Simulation summary

| compound | system | theory | remark | core-level Hf 4f7/2 binding-energy shift (relative to the substrate's own line) [eV] | initial-state part of the Hf 4f7/2 shift (relative to the substrate's own line) [eV] | final-state (screening) part of the Hf 4f7/2 shift (relative to the substrate's own line) [eV] |
|---|---|---|---|---|---|---|
| amorphous HfO2 with 6.7 F atoms/nm² | surface Hf atom (bonded to 5 F and 2 O; 1.7 Å below the adsorbate-free surface's top heavy atom) beside reacted XeF2 (split into Xe (with no bond to the surface) and 2 × F (on Hf)), at a coverage of 0.84/nm² | r2SCAN ΔSCF on r2SCAN+rVV10 geometries | its lab check passed, but had no case like this; one small patch, and a learned potential made the glass; the surface is metastable, as it has a lower form; other products may be lower; less sure for a transition metal in a compound | 2.14 | 1.41 | 0.73 |